Computed values

a-HfO2 with a surface OH coverage of 6.7 per nm², reaction O-H* + HfCp(NMe2)3 → O-Hf(C5H5)(NMe2)2* + HNMe2 (HfCp(NMe2)3 = (cyclopentadienyl)tris(dimethylamido)hafnium) at a full inhibitor layer of octylphosphonic acid (bound by OctPO3H2 + OH* → PC8H17O3* + H* + H2O; 5.0 per nm²), less one molecule per cell,, 1.19 nm² cell, gas at 10 Pa / transition-state theory on rev-vdW-DF2//r2SCAN+rVV10 (remark: not checked against measurements; from a constrained structure, not a true saddle; one patch of a glass that a learned potential made; the reference layer relaxed to a lower form; with estimated vibrations) / log10 of the rate constant of the reaction from the adsorbed state in s⁻¹ (250 °C): -68.2